Q: What does r²SCAN give for TiTc3O12 in R3, #146?
A: The heat of formation is -1.70 eV atom⁻¹.

Task: estimate the r²SCAN+U+rVV10 result for LaVF7 in P2_1/c, #14.
Answer: heat of formation -3.67 eV atom⁻¹

Q: What does r²SCAN+U give for CuTiO3 in Cc, #9?
A: The heat of formation is -2.23 eV atom⁻¹.

Q: What does r²SCAN give for TlYbZnCl7 in P-1, #2?
A: The heat of formation is -1.63 eV atom⁻¹.

Task: estimate the r²SCAN result for Y2Zn2O5 in Pc.
Answer: heat of formation -2.80 eV atom⁻¹

Q: What does r²SCAN give for Zr5TiN2 in Pmma, #51?
A: The heat of formation is -1.02 eV atom⁻¹.

Task: estimate the r²SCAN result for BaTm2O4 in Pnma, #62.
Answer: heat of formation -3.67 eV atom⁻¹

Task: estimate the r²SCAN+rVV10 result for Cu2Ta2Se5 in P2, #3.
Answer: heat of formation -0.68 eV atom⁻¹

Q: What does r²SCAN give for Zn2TiMoN4 in I4/mmm, #139?
A: The heat of formation is -0.46 eV atom⁻¹.

Task: estimate the r²SCAN+rVV10 result for NdPd3H4 in I4/mmm, #139.
Answer: heat of formation -0.42 eV atom⁻¹

Q: What does r²SCAN give for Nb6Si in C2/m, #12?
A: The heat of formation is -0.28 eV atom⁻¹.

Q: What does r²SCAN give for Ti2FePd in Fm-3m, #225?
A: The heat of formation is -0.30 eV atom⁻¹.